At the r²SCAN on HSE06 geometries level, Mg on the Hf site adjacent to an O-site vacancy in ferroelectric orthorhombic HfO₂ (charge +1, spin 1/2, on the O site with 3 Hf at a mean 2.10 Å, about C1 symmetry, nucleus: Hf with 7 O at 2.04 to 2.24 Å, 2.24 Å from the atom with the most spin) (remark: this charge is never the stable one; the electron may be partly the host's own; the isotropic part lacks core polarization) shows an isotropic ¹⁷⁷Hf hyperfine coupling a of -15.7 MHz and an axial ¹⁷⁷Hf hyperfine coupling b (A∥ = a + 2b) of -0.54 MHz.